DFT results

| crystal | case | method | remark | result |
|---|---|---|---|---|
| methylated amorphous SiO2 (a model of SiOCH), with 2.8 Si-CH3 and 1.4 OH per nm² | reaction Ru(tmm)(CO)3 → Ru(tmm)(CO)2* + CO (Ru(tmm)(CO)3 = tricarbonyl(trimethylenemethane)ruthenium) at a full inhibitor layer of 1,3-dimethylimidazol-2-ylidene (bound by IMe + H* → C5H9N2*; 0.7 per nm²), 1.45 nm² cell | HSE06-D3(BJ)//r2SCAN+rVV10 | not checked against measurements; one patch of a glass that a learned potential made; the slab may have a lower form | adsorbed-product state energy with respect to the isolated reactants 0.68 eV; ΔE, separated reactants → separated products 0.90 eV |
| otherwise clean Si(001)-2×1 | reaction OH* → O* + H* (decomposition of an adsorbed fragment; the group's H moves to a surface Si atom that is two bonds from its site, and its O atom bonds to a surface Si atom that is bonded to its site) at the two atoms of one dimer (Si-OH and Si-H), 2.36 nm² cell | HSE06-D3(BJ)//r2SCAN+rVV10 | not checked against measurements | reaction energy (ΔE_rxn) 0.09 eV; reaction energy to the product, at the best site found -0.53 eV |
| surface reaction Al(CH3)3F_ads → Al(CH3)3_ads + F_ads on single-crystal Rh(111) | - | optB88-vdW//rev-vdW-DF2 | this method puts whole depositions too far uphill; a bond is so stretched that an adsorbate may be little more than its pieces; a pose with a barely broken bond is lower | reaction energy E_rxn, non-interacting separate adsorbates 0.30 eV |
| elementary step CHCHCHC* + O* → CCHCHC* + OH* on Ru(0001) | - | RPBE//rev-vdW-DF2 | not checked against measurements | reaction energy E_rxn, non-interacting separate adsorbates 0.44 eV |
| (0001) surface of fluorinated α-Al2O3, 15.3 F atoms/nm² | ligand transfer F* + AlCl(CH3)2 → Cl* + AlF(CH3)2, which hands Cl to a top Al atom (originally bonded to 3 O and 3 F), in-plane supercell area: 1.37 nm2 | RPBE//r2SCAN+rVV10 | not checked against measurements; a surface atom is also pulled from its site | energy of the adsorbed product state with respect to the separated reactants 1.05 eV |
| N2H4* → NH2NH* + H* on Mo(110) already carrying 10.7 × 10¹⁴ F adatoms/cm² | periodic surface cell of 1.12 square nanometres | RPBE//rev-vdW-DF2 | not checked against measurements; the layer has a lower arrangement that the search missed | reaction energy E_rxn, non-interacting separate adsorbates -0.55 eV |
| amorphous HfO2 with 6.7 OH per nm² | reaction O-H* + HfI4 → O-HfI3* + HI at a full inhibitor layer of aniline (bound by aniline + OH* → C6H6N* + H2O; 4.2 per nm²), 1.19 nm² cell | rev-vdW-DF2//r2SCAN+rVV10 | not checked against measurements; one patch of a glass that a learned potential made; other bonds change too | adsorbed-product state energy with respect to the isolated reactants 1.17 eV; ΔE, separated reactants → separated products 0.34 eV |
| the reaction NH3* + Br* → NH2* + HBr* on Si-terminated C49-TiSi2(021) (axes a < c < b) | - | optB88-vdW//rev-vdW-DF2 | not checked against measurements | reaction energy E_rxn, non-interacting separate adsorbates 0.68 eV |
| C2H5(ads) → CH3(ads) + CH2(ads) on Ir(211) | - | r2SCAN+rVV10//rev-vdW-DF2 | not checked against measurements | reaction energy E_rxn, non-interacting separate adsorbates -0.55 eV |
| CNH2(ads) → CNH(ads) + H(ads) on Al-terminated Al3Ta(110) | - | optB88-vdW//rev-vdW-DF2 | not checked against measurements | reaction energy E_rxn, non-interacting separate adsorbates 0.30 eV |
| surface reaction CH2CH_ads → CH2C_ads + H_ads on single-crystal Cu(111) | - | RPBE//rev-vdW-DF2 | not checked against measurements | reaction energy E_rxn, non-interacting separate adsorbates 0.33 eV |
| SiH3F(ads) → SiH3(ads) + F(ads) on CoSi(100) with mixed Co/Si termination | - | rev-vdW-DF2 | not checked against measurements | reaction energy E_rxn, non-interacting separate adsorbates -0.07 eV |
| surface reaction Ti(NH)Cl3_ads → TiCl3_ads + NH_ads at the N/Ti-terminated (100) surface of TiN | - | rev-vdW-DF2 | this method puts whole depositions too far uphill | reaction energy E_rxn, non-interacting separate adsorbates 2.00 eV |
| reaction B2* → 2 B* on Si-terminated NbSi2(10-12) | - | optB88-vdW//rev-vdW-DF2 | not checked against measurements | reaction energy E_rxn, non-interacting separate adsorbates -0.71 eV |
| reaction NH3* + I* → NH2* + HI* on Si-terminated tetragonal MoSi2(112) | - | r2SCAN+rVV10//rev-vdW-DF2 | not checked against measurements | reaction energy E_rxn, non-interacting separate adsorbates 1.34 eV |
| β-Si3N4(0001) with 6.0 × 10¹⁴ cm⁻² OH and 6.0 × 10¹⁴ cm⁻² NH | reaction N-H* + RuO4 → N-RuO3(OH)*, 1.50 nm² periodic slab model | rev-vdW-DF2//r2SCAN+rVV10 | not checked against measurements; the slab has a lower form | adsorbed-product state energy with respect to the isolated reactants 1.40 eV |
| CH3CH(ads) → CH2CH(ads) + H(ads) on NiAl(110) with mixed Al/Ni termination | - | rev-vdW-DF2 | not checked against measurements | reaction energy E_rxn, non-interacting separate adsorbates -0.08 eV |
| SiBrCl2(ads) → SiCl2(ads) + Br(ads) on Si-terminated TaSi2(10-12) | - | r2SCAN+rVV10//rev-vdW-DF2 | not checked against measurements | reaction energy E_rxn, non-interacting separate adsorbates -0.41 eV |
| wurtzite CoO(0001) with 5.7 bridging OH per nm² (a model of cobalt's native oxide) | reaction [C5H7O2]* + Hf(NMe2)4 → NMe2* + [C5H7O2]Hf(NMe2)3* (Hf(NMe2)4 = tetrakis(dimethylamido)hafnium) at a full inhibitor layer of acetylacetone (enol) (bound by Hacac + OH* → C5H7O2* + H2O; 2.8 per nm²), 1.40 nm² cell | HSE06-D3(BJ)//r2SCAN+rVV10 | not checked against measurements; a surface atom is drawn up, over an unknown barrier; other bonds change too | adsorbed-product state energy with respect to the isolated reactants 0.72 eV |
| bare W(110) surface | reaction Hf(NMe2)4 → Hf(NMe2)3* + NMe2* (Hf(NMe2)4 = tetrakis(dimethylamido)hafnium) at a full inhibitor layer of acetylacetone (enol) (bound by Hacac → C5H7O2* + ½ H2; 2.7 per nm²), 1.48 nm² periodic slab model | r2SCAN+rVV10 | not checked against measurements; the inhibitors move aside, over an unknown barrier | adsorbed-product state energy with respect to the isolated reactants -0.08 eV |